Simulation summary

When SnF₄ [C2/c, No. 15] (at 3 gigapascals) is calculated with HISS, the theoretical lowest direct band-gap energy E_dir is 6.792 eV.